Relaxed structures from a DFT study of C on B's site at the perfect screw dislocation in BN (F-43m)

They can include metastable forms and reference structures, such as a clean host or a free molecule. Learned potentials proposed many of the starting structures, and made any amorphous part.

The defect in the dipole's cell (B287CN288, charge +1), relaxed in r2SCAN:
576
Lattice="13.5706 -12.5353 1.2763 13.1723 12.5353 -1.2763 0 0 10.2107" pbc="T T T"
N 7.885 5.993 -0.603
B 9.375 6.495 -0.477
N 9.376 8.048 -0.454
N 10.877 3.886 -0.352
N 16.781 6.03 -0.356
B 18.261 6.557 -0.431
N 15.315 3.933 -0.272
B 12.351 4.42 -0.31
B 16.781 4.473 -0.327
N 12.344 5.985 -0.334
B 13.817 6.521 -0.31
N 13.81 8.086 -0.285
B 10.853 8.569 -0.341
B 15.282 8.623 -0.278
N 10.847 10.134 -0.256
N 13.874 1.824 -0.154
B 15.326 2.369 -0.189
N 15.262 10.19 -0.2
B 12.308 10.677 -0.173
N 12.477 -0.291 0.032
N 16.879 -0.232 0.03
B 9.507 0.192 0.01
B 25.107 0.24 0.013
B 2.743 0.285 0.022
B 13.916 0.255 -0.015
B 16.928 -1.805 0.197
N 8.153 -0.388 0.245
B 7.049 0.385 0.244
N 2.709 1.852 0.165
N 11.05 -2.403 0.252
B 4.162 2.398 0.25
N 4.162 3.953 0.34
B 22.031 2.317 0.447
B 19.956 -3.9 0.517
N 19.967 -2.323 0.475
B 8.085 -1.861 0.48
N 7.13 1.863 0.506
N 22.02 3.874 0.513
B 5.64 4.474 0.459
B 7.132 6.531 0.606
B 6.575 -3.901 0.766
N 6.572 -2.339 0.814
B 21.48 -1.87 0.802
N 20.518 1.859 0.761
B 8.65 2.329 0.793
N 8.64 3.892 0.764
B 19.004 4.478 0.818
N 10.121 5.971 0.846
N 19.011 6.026 0.796
N 5.086 -4.42 0.865
N 17.529 3.954 0.937
B 10.128 4.409 0.866
B 11.599 6.499 0.921
B 16.035 6.546 0.942
N 11.594 8.062 0.947
B 20.45 0.405 1.042
B 17.526 2.401 1.026
N 13.1 3.907 0.999
B 14.567 4.446 0.994
N 14.562 6.01 0.966
N 16.029 8.109 0.965
B 13.066 8.598 1.002
B 3.551 -1.807 1.083
N 21.594 -0.36 1.055
N 11.661 1.797 1.08
N 16.079 1.853 1.11
B 13.117 2.339 1.08
N 13.05 10.165 1.081
B 14.51 10.706 1.119
N 25.848 -0.286 1.242
N 10.291 -0.322 1.343
N 14.674 -0.261 1.302
N 3.496 -0.234 1.252
N 19.11 -0.203 1.308
B 11.717 0.223 1.266
C 22.89 0.193 1.252
B 0.554 0.258 1.29
B 4.923 0.322 1.332
B 16.113 0.286 1.255
B 14.711 -1.83 1.433
N 11.874 -10.735 1.459
B 13.333 -10.19 1.463
N 13.304 -8.629 1.55
B 13.268 -3.938 1.549
N 13.256 -2.374 1.47
B 10.3 -1.882 1.525
N 22.838 1.693 1.522
N 4.907 1.878 1.524
B 14.776 -8.088 1.557
N 14.767 -6.527 1.585
B 11.802 -6.036 1.63
B 16.242 -5.989 1.611
N 11.798 -4.478 1.603
N 16.237 -4.425 1.589
B 17.713 -3.896 1.632
N 17.701 -2.322 1.552
B 19.172 -1.796 1.593
B 10.331 -8.128 1.681
N 10.322 -6.571 1.706
N 8.838 -2.423 1.701
B 6.368 2.408 1.708
N 19.214 -6.508 1.759
B 8.83 -3.954 1.772
N 6.389 3.945 1.783
B 7.329 -6.002 1.949
N 20.705 -4.445 1.876
B 21.251 4.435 1.875
N 7.331 -4.448 1.957
N 19.757 3.943 2.045
B 7.885 4.436 1.954
N 7.885 5.994 1.95
B 22.199 -3.961 2.058
N 22.207 -2.421 2.127
B 19.727 2.417 2.128
B 9.374 6.498 2.076
B 18.261 6.556 2.12
N 9.374 8.052 2.099
B 4.335 -3.896 2.2
B 5.787 -1.796 2.249
N 9.428 1.777 2.228
N 10.877 3.887 2.2
B 12.351 4.421 2.243
B 16.781 4.473 2.226
N 12.344 5.986 2.218
N 16.781 6.03 2.196
B 13.817 6.522 2.243
B 10.848 8.578 2.211
N 4.316 -2.327 2.28
B 23.665 -1.898 2.29
N 18.28 1.879 2.305
B 10.895 2.315 2.281
N 15.315 3.933 2.28
N 13.81 8.087 2.268
B 15.281 8.623 2.274
N 10.84 10.148 2.291
N 23.637 -0.313 2.434
N 13.874 1.824 2.398
B 15.326 2.369 2.363
N 15.261 10.19 2.353
B 12.301 10.681 2.378
N 1.298 -0.26 2.527
N 5.696 -0.207 2.533
B 25.101 0.236 2.547
B 13.916 0.255 2.537
B 18.299 0.325 2.501
N 12.477 -0.291 2.584
N 16.877 -0.233 2.576
B 9.507 0.191 2.562
B 2.743 0.285 2.575
N 14.077 -10.71 2.703
B 15.534 -10.166 2.741
B 12.504 -1.858 2.722
B 16.926 -1.807 2.748
N 2.708 1.852 2.719
B 11.122 -10.235 2.797
N 15.519 -8.603 2.824
N 14.015 -4.453 2.836
B 15.485 -3.914 2.831
N 11.049 -2.403 2.805
N 15.469 -2.346 2.753
N 8.153 -0.388 2.797
B 7.049 0.385 2.797
B 4.161 2.398 2.803
N 11.071 -8.668 2.898
B 12.556 -8.119 2.858
B 16.988 -8.065 2.88
N 12.545 -6.557 2.884
N 16.986 -6.506 2.91
B 14.022 -6.015 2.861
B 11.053 -3.959 2.89
N 4.161 3.952 2.893
B 9.575 -6.039 3.027
B 18.466 -5.982 2.987
N 9.576 -4.491 3.005
N 18.463 -4.419 2.968
N 19.948 -2.336 3.023
B 8.085 -1.862 3.032
B 5.64 4.474 3.012
B 19.948 -3.905 3.07
N 7.13 1.863 3.059
B 21.96 2.357 3.115
N 22.006 3.883 3.063
N 8.083 -6.55 3.155
B 7.131 6.532 3.159
B 6.575 -3.901 3.318
N 20.49 1.869 3.336
B 8.65 2.329 3.346
N 8.64 3.893 3.317
N 19.01 6.027 3.348
N 5.086 -4.42 3.417
N 6.572 -2.339 3.367
B 21.451 -1.863 3.354
B 10.128 4.41 3.419
B 19.001 4.48 3.374
N 10.12 5.973 3.398
N 17.528 3.954 3.49
B 14.567 4.447 3.546
N 14.562 6.01 3.519
B 11.598 6.502 3.472
B 16.035 6.547 3.495
N 11.592 8.067 3.499
N 16.029 8.11 3.518
B 3.55 -1.807 3.635
N 21.514 -0.38 3.576
B 20.405 0.388 3.602
N 11.661 1.797 3.632
B 13.117 2.34 3.633
B 17.523 2.401 3.581
N 13.1 3.907 3.551
B 13.063 8.601 3.554
N 13.046 10.167 3.633
N 16.077 1.852 3.662
B 14.506 10.707 3.671
N 25.833 -0.288 3.787
N 3.495 -0.235 3.805
B 11.717 0.223 3.818
B 22.85 0.214 3.83
B 0.543 0.257 3.841
B 16.111 0.285 3.806
N 10.291 -0.322 3.895
N 14.673 -0.262 3.853
N 19.065 -0.204 3.858
B 4.922 0.322 3.885
N 11.861 -10.742 4.013
B 13.326 -10.194 4.02
N 13.255 -2.375 4.022
B 14.709 -1.831 3.985
N 13.301 -8.632 4.103
B 14.774 -8.09 4.11
N 14.765 -6.528 4.138
N 16.234 -4.428 4.142
B 13.268 -3.939 4.101
N 17.692 -2.326 4.105
B 10.3 -1.882 4.078
B 19.156 -1.798 4.141
N 22.793 1.777 4.148
N 4.906 1.878 4.077
B 10.329 -8.131 4.236
B 11.802 -6.037 4.182
B 16.24 -5.991 4.164
N 11.798 -4.479 4.155
B 17.709 -3.899 4.185
N 10.32 -6.573 4.256
N 19.213 -6.509 4.311
B 8.83 -3.954 4.324
N 8.838 -2.423 4.253
B 6.367 2.408 4.261
N 6.389 3.945 4.336
N 20.702 -4.444 4.428
B 21.242 4.449 4.442
B 7.327 -6.001 4.501
N 7.33 -4.448 4.508
B 7.885 4.437 4.506
N 7.884 5.994 4.503
B 22.198 -3.953 4.61
N 19.752 3.949 4.603
B 9.374 6.5 4.628
N 22.203 -2.415 4.679
B 19.718 2.419 4.689
N 16.781 6.03 4.749
B 18.26 6.558 4.674
N 9.373 8.053 4.651
B 4.334 -3.896 4.753
N 4.315 -2.326 4.833
B 5.787 -1.796 4.802
N 9.428 1.777 4.78
B 10.895 2.315 4.833
N 10.877 3.887 4.753
N 15.314 3.933 4.833
B 12.351 4.421 4.795
B 16.78 4.473 4.779
N 12.343 5.987 4.77
B 13.816 6.523 4.795
N 13.809 8.088 4.82
B 10.848 8.581 4.765
B 15.28 8.624 4.827
B 23.663 -1.876 4.852
N 18.271 1.882 4.861
B 15.324 2.369 4.916
N 10.842 10.143 4.851
N 15.26 10.191 4.905
B 12.299 10.682 4.933
N 23.653 -0.314 5.025
N 13.873 1.824 4.951
N 1.292 -0.26 5.079
N 12.476 -0.292 5.136
N 5.696 -0.207 5.086
N 16.866 -0.234 5.131
B 9.507 0.192 5.115
B 25.083 0.23 5.111
B 2.739 0.285 5.127
B 13.915 0.255 5.089
B 18.285 0.325 5.055
N 14.072 -10.712 5.256
B 15.531 -10.167 5.294
N 15.465 -2.347 5.306
B 12.503 -1.858 5.275
B 16.92 -1.808 5.301
N 8.152 -0.388 5.35
B 7.049 0.385 5.349
N 2.706 1.851 5.271
B 11.094 -10.213 5.371
N 15.517 -8.604 5.376
B 12.555 -8.114 5.412
B 16.987 -8.066 5.433
N 12.546 -6.554 5.437
B 14.021 -6.014 5.414
N 14.014 -4.452 5.389
B 11.053 -3.958 5.443
B 15.483 -3.914 5.384
N 11.049 -2.403 5.357
B 4.16 2.397 5.356
N 4.161 3.952 5.445
N 11.075 -8.653 5.452
N 16.985 -6.507 5.463
B 18.465 -5.982 5.54
N 18.461 -4.42 5.52
B 9.575 -6.036 5.581
N 9.576 -4.49 5.557
B 19.946 -3.902 5.621
N 19.943 -2.335 5.573
B 8.085 -1.861 5.585
N 7.13 1.863 5.612
B 22.001 2.345 5.611
N 22.006 3.896 5.619
B 5.639 4.474 5.564
N 8.081 -6.543 5.709
B 7.131 6.533 5.711
B 6.574 -3.9 5.871
N 6.572 -2.339 5.919
B 21.45 -1.858 5.904
N 20.494 1.87 5.879
B 8.65 2.329 5.898
N 8.64 3.893 5.87
B 19 4.483 5.929
N 19.009 6.03 5.903
N 5.086 -4.42 5.97
N 17.526 3.956 6.044
B 10.128 4.41 5.971
N 10.12 5.973 5.95
B 11.599 6.501 6.025
B 16.035 6.547 6.048
N 21.518 -0.38 6.141
B 20.411 0.391 6.143
B 17.52 2.403 6.134
N 13.1 3.907 6.104
B 14.567 4.447 6.099
N 14.562 6.01 6.071
N 11.593 8.065 6.053
N 16.029 8.11 6.07
B 13.064 8.6 6.108
B 3.549 -1.807 6.188
N 11.661 1.797 6.185
N 16.075 1.853 6.216
B 13.117 2.34 6.185
N 13.047 10.167 6.188
B 14.507 10.707 6.225
N 25.838 -0.286 6.348
N 10.291 -0.322 6.448
N 14.67 -0.262 6.407
N 3.493 -0.234 6.358
N 19.064 -0.203 6.405
B 11.717 0.223 6.371
B 22.867 0.202 6.375
B 0.542 0.258 6.395
B 4.921 0.322 6.438
B 16.107 0.286 6.36
B 14.708 -1.831 6.539
N 11.856 -10.736 6.57
B 13.319 -10.193 6.574
N 13.254 -2.374 6.575
B 10.3 -1.881 6.63
N 4.906 1.878 6.63
N 13.301 -8.63 6.656
B 14.773 -8.089 6.663
N 14.766 -6.528 6.691
B 11.802 -6.034 6.735
B 16.24 -5.991 6.716
N 11.798 -4.477 6.708
N 16.234 -4.427 6.694
B 13.268 -3.937 6.654
B 17.709 -3.898 6.737
N 17.69 -2.326 6.658
B 19.153 -1.794 6.687
N 22.794 1.782 6.704
B 10.327 -8.12 6.791
N 10.32 -6.566 6.81
N 8.838 -2.422 6.806
B 6.367 2.409 6.814
N 19.213 -6.508 6.864
B 8.83 -3.952 6.878
N 6.389 3.945 6.889
N 20.703 -4.443 6.981
B 21.249 4.447 6.987
B 7.326 -5.996 7.057
N 7.33 -4.446 7.062
B 7.885 4.437 7.059
N 7.885 5.994 7.055
B 22.198 -3.952 7.162
N 22.205 -2.414 7.236
B 19.726 2.418 7.23
N 19.754 3.949 7.154
B 9.375 6.498 7.181
B 18.26 6.558 7.228
N 9.375 8.052 7.204
B 4.334 -3.896 7.306
N 9.428 1.777 7.333
N 10.877 3.887 7.305
B 12.351 4.42 7.348
B 16.78 4.474 7.332
N 12.344 5.986 7.323
N 16.781 6.031 7.302
B 13.817 6.522 7.348
B 10.85 8.576 7.319
N 4.315 -2.326 7.385
B 23.664 -1.877 7.408
B 5.787 -1.795 7.354
N 18.273 1.883 7.412
B 10.895 2.315 7.386
N 15.314 3.933 7.386
N 13.81 8.087 7.373
B 15.281 8.623 7.38
N 10.844 10.144 7.409
N 13.874 1.824 7.504
B 15.325 2.369 7.469
N 15.262 10.191 7.458
B 12.303 10.68 7.488
N 1.293 -0.26 7.633
N 23.654 -0.313 7.601
N 5.696 -0.207 7.638
B 13.915 0.255 7.643
B 18.285 0.327 7.602
N 12.477 -0.291 7.69
N 16.867 -0.233 7.684
B 9.507 0.192 7.668
B 25.086 0.23 7.666
B 2.74 0.285 7.68
N 14.072 -10.71 7.809
B 15.53 -10.167 7.846
B 12.504 -1.857 7.828
N 2.707 1.852 7.823
B 11.095 -10.213 7.923
N 15.517 -8.604 7.929
N 14.015 -4.451 7.942
B 15.484 -3.913 7.937
N 11.049 -2.402 7.91
N 15.466 -2.347 7.859
B 16.921 -1.806 7.853
N 8.153 -0.388 7.903
B 7.049 0.385 7.901
B 4.161 2.398 7.908
N 11.076 -8.648 8.006
B 12.555 -8.112 7.964
B 16.988 -8.065 7.985
N 12.547 -6.552 7.99
N 16.986 -6.506 8.015
B 14.022 -6.013 7.967
B 11.053 -3.957 7.996
N 4.161 3.953 7.998
B 9.574 -6.033 8.135
B 18.466 -5.981 8.092
N 9.576 -4.488 8.111
N 18.462 -4.419 8.073
N 19.947 -2.334 8.127
B 8.085 -1.861 8.138
B 22.016 2.339 8.131
B 5.64 4.475 8.117
B 19.947 -3.902 8.173
N 7.13 1.863 8.164
N 22.01 3.894 8.168
N 8.081 -6.54 8.263
B 7.132 6.532 8.264
B 6.575 -3.9 8.424
N 20.498 1.867 8.423
N 8.64 3.892 8.422
N 5.086 -4.419 8.523
N 6.572 -2.338 8.472
B 21.449 -1.859 8.454
B 8.65 2.329 8.451
B 10.128 4.409 8.524
B 19.004 4.48 8.479
N 10.121 5.971 8.503
N 19.011 6.028 8.456
N 17.529 3.955 8.597
N 14.562 6.01 8.624
B 11.6 6.498 8.578
B 16.035 6.547 8.601
N 11.595 8.061 8.605
N 16.029 8.11 8.623
B 3.55 -1.807 8.74
N 21.515 -0.381 8.709
B 20.409 0.394 8.686
N 11.661 1.797 8.738
B 13.117 2.339 8.738
B 17.525 2.403 8.685
N 13.1 3.907 8.657
B 14.567 4.446 8.652
B 13.066 8.598 8.66
N 13.051 10.165 8.74
N 16.078 1.853 8.769
B 14.511 10.706 8.777
N 25.835 -0.286 8.907
N 3.495 -0.234 8.91
B 11.717 0.223 8.924
B 22.862 0.21 8.917
B 0.546 0.259 8.949
B 16.111 0.287 8.913
N 10.291 -0.322 9.001
N 14.674 -0.261 8.961
N 19.066 -0.202 8.954
B 4.923 0.322 8.99
N 11.859 -10.734 9.124
B 13.323 -10.192 9.125
N 13.256 -2.374 9.128
B 14.71 -1.83 9.092
N 13.303 -8.628 9.208
B 14.774 -8.088 9.215
N 14.767 -6.526 9.244
N 16.236 -4.426 9.247
B 13.269 -3.937 9.207
N 17.695 -2.324 9.211
B 10.3 -1.881 9.183
B 19.156 -1.789 9.237
N 22.798 1.78 9.242
N 4.907 1.878 9.182
B 10.329 -8.12 9.341
B 11.803 -6.033 9.288
B 16.241 -5.99 9.269
N 11.799 -4.477 9.261
B 17.712 -3.896 9.29
N 10.321 -6.565 9.363
N 19.214 -6.507 9.417
B 8.83 -3.952 9.431
N 8.838 -2.422 9.359
B 6.368 2.408 9.366
N 6.389 3.945 9.441
N 20.706 -4.443 9.534
B 21.256 4.436 9.535
B 7.328 -6 9.609
N 7.33 -4.447 9.616
B 7.886 4.436 9.611
B 22.201 -3.959 9.715
N 19.76 3.944 9.706
N 22.215 -2.418 9.79
B 19.734 2.414 9.776
B 4.335 -3.896 9.859
N 4.316 -2.326 9.938
B 5.787 -1.795 9.907
N 9.428 1.777 9.886
B 10.895 2.315 9.939
B 23.668 -1.899 9.964
N 18.281 1.881 9.965
N 1.298 -0.26 10.185
N 23.65 -0.292 10.177
N 5.696 -0.207 10.191
B 18.298 0.33 10.152
N 14.077 -10.709 10.36
B 15.534 -10.166 10.397
N 15.47 -2.345 10.412
B 12.504 -1.858 10.381
B 11.103 -10.213 10.467
N 15.519 -8.603 10.482
B 12.557 -8.112 10.516
B 16.989 -8.064 10.538
N 12.547 -6.552 10.543
B 14.023 -6.013 10.519
N 14.016 -4.451 10.495
B 11.053 -3.958 10.549
B 15.486 -3.912 10.49
N 11.079 -8.65 10.557
N 16.987 -6.505 10.568
B 18.468 -5.98 10.645
N 18.467 -4.414 10.626
B 9.576 -6.036 10.687
N 9.576 -4.489 10.664
N 8.084 -6.547 10.816
